{"compound": "otherwise clean GaAs(111)A-2×2", "system": "reaction C(CH3)3* → H* + CH2C(CH3)2(g) (β-hydride elimination; the group's β H atom goes to a surface As atom that is bonded to its site) at two bonded surface atoms (Ga-C(CH3)3 and bare As), 1.66 nm² cell", "method": "r²SCAN+rVV10", "r(H-As), bond formed, in the product geometry [angstrom]": 1.51}